## orthorhombic ZnBeTe$_{2}$ (Pmc2$_{1}$, #26), (0 1 0)-oriented surface, 21.4 Å thick layer
mTASK results
E$_{vac}$ − E$_{VBM}$: 5.22 eV

## orthorhombic ordered Sn$_{0.5}$Ge$_{0.5}$ (Pmma, #51), (0 0 1)-oriented surface, H-passivated thin film, t = 6.2 Å
LDA results
E$_{vac}$ − E$_{VBM}$: 4.99 eV

## orthorhombic Mg$_{2}$RaS$_{3}$ (Immm, #71), (0 1 0)-oriented surface, 10.4 Å thick layer
HISS results
E$_{vac}$ − E$_{VBM}$: 5.83 eV

## Al2BPAs2 (P3m1), (11-20) surface, 3.7 Å film
HISS+SOC results
E$_{vac}$ − E$_{VBM}$: 5.63 eV

## trigonal ordered InP$_{0.5}$As$_{0.25}$Sb$_{0.25}$ (P3m1, #156), (11$\bar{2}$0)-oriented surface, 8.6 Å thick layer
HISS results
E$_{vac}$ − E$_{VBM}$: 5.56 eV

## WSTe, neutral V$_{\mathrm{Te}}$ defect in a sheet, 48-atom simulation cell
r2SCAN+rVV10 results
remark: doubtful
E$_{vac}$ − E$_{VBM}$: 5.90 eV

## monoclinic ordered In$_{0.6}$Ga$_{0.4}$P$_{0.2}$As$_{0.8}$ (Cm, #8), (0 1 0)-oriented surface, 6.2 Å thick layer
r2SCAN results
E$_{vac}$ − E$_{VBM}$: 5.24 eV

## YBiO2I2 (P4mm), sheet, 3 layers
r2SCAN+rVV10 results
remark: doubtful
E$_{vac}$ − E$_{VBM}$: 6.48 eV

## rhombohedral AuSr$_{2}$N (R$\bar{3}$m, #166), (11$\bar{2}$0)-oriented surface, 3.8 Å thick layer
PBEsol results
E$_{vac}$ − E$_{VBM}$: 2.73 eV

## Sr2AsI, (11-20) film, about 9 Å thick (on the ordered crystal's own axes)
BEEF-vdW results
E$_{vac}$ − E$_{VBM}$: 3.74 eV

## triclinic BaI$_{4}$ (P$\bar{1}$, #2), (1 0 0)-oriented surface, 11.5 Å thick layer
PBEsol results
E$_{vac}$ − E$_{VBM}$: 5.88 eV

## cubic ZrCaF$_{6}$ (Fm$\bar{3}$m, #225), (1 1 0)-oriented surface, 12.0 Å thick layer
OFR2 results
E$_{vac}$ − E$_{VBM}$: 8.57 eV

## hexagonal NiRbBr$_{3}$ (P6$_{3}$/mmc, #194), (10$\bar{1}$0)-oriented surface, 18.8 Å thick layer
WC results
remark: not the ground state
E$_{vac}$ − E$_{VBM}$: 4.66 eV

## potassium lead tin arsenide K2PbSnAs2 (P3m1, trigonal), (11-20) slab, 6.3 Å thin film
BLYP results
E$_{vac}$ − E$_{VBM}$: 3.19 eV

## monoclinic AcHO$_{2}$ (P2$_{1}$/m, #11), (0 1 0)-oriented surface, 12.2 Å thick layer
LDA results
E$_{vac}$ − E$_{VBM}$: 4.18 eV

## monoclinic MgCaF$_{4}$ (C2/c, #15), (0 0 1)-oriented surface, 7.8 Å thick layer
LDA results
E$_{vac}$ − E$_{VBM}$: 7.89 eV